First-principles data

Within SevenNet-l3i5 (machine-learned potential), monoclinic MgCu₂ZnO₄ (C2) is found to have a bulk modulus B of 118 GPa.

Within GGA-PBEsol, hexagonal MnAl₆Ga₂ (P6̄2m) (remark: without LO-TO splitting) is found to have a top zone-centre optical mode of 328 cm^-1.

In7GaTe3Se5 (P3m1) (+3% biaxial strain in the (0001) plane) was studied in MACE-MPA-0+D3(BJ) (machine-learned potential), where its V/N equals 32.7 Å^3/atom.

orthorhombic TaW₂SiGe (Pmc2₁) was studied in r²SCAN, where its crystal density equals 14.06 g/cm3, its mean distance to the closest neighbouring atom equals 2.550 angstrom, its lattice parameter a equals 3.259 angstrom, its b-axis length equals 13.91 angstrom, its cell parameter along the c axis equals 6.768 angstrom and its mean W-site bond distance (CN = 6) equals 2.599 angstrom.

SnS2 (P21/c) was studied in HSE06+D3, where its calculated smallest valence-to-conduction band gap at the same k-point equals 3.054 eV and its reciprocal of the direction-averaged inverse hole effective mass equals 0.799 m₀. As measured, SnS2 (CdI2 type, P-3m1) has a smallest direct gap of 2.88 eV (single crystal, forbidden direct transitions, optical absorption).

Within GLLB-SC, monoclinic AsS₃F (Pc) (cell parameters taken from PS₃F) is found to have an electron band mass of 1.21 m₀.

Within r²SCAN, monoclinic Zr₄Pt₂NiPd (Pm) (biaxial ε∥ = +1.6%, (001) plane) is found to have a V/N of 18.7 Å^3/atom.

Within SevenNet-l3i5 (machine-learned potential), Zr3ReAl3Si2 (P-62m) is found to have a V/N of 17.4 Å^3/atom.